Simulation summary

orthorhombic Hf2ZrTiO8 (Pmm2) | PBEsol (remark: doubtful) | effective mass of electrons 3.15 m_0
In2GaAl3N6 (Cm), +1.5% biaxial strain in the (001) plane, other dimensions held | PBEsol | effective mass of electrons 0.19 m_0
monoclinic Na4ZrCO6 (C2), +3% biaxial (010) strain at constant perpendicular cell length | LDA | effective mass of electrons 0.58 m_0
ZnH2O2, sheet | MS2 | effective mass of electrons 0.54 m_0